Simulation summary

Within DFT-PBEsol, Ge2 Pb1 Si1(11-20) surface (space group No. 160) (4.2 Å film) is found to have a mean nearest-neighbour distance of 2.470 angstrom, a geometric slab thickness excluding atomic radii of 3.074 angstrom and a shortest interatomic distance of 2.376 angstrom.
rutile MoO2 (space group P42/mnm) was studied in DFT-PBE, where its density of states within about 0.2 eV of the Fermi energy equals 0.392 states/eV per atom, its DOS spin polarization near E_F equals 38.65 % and its maximum local spin moment equals 1.606 μ_B.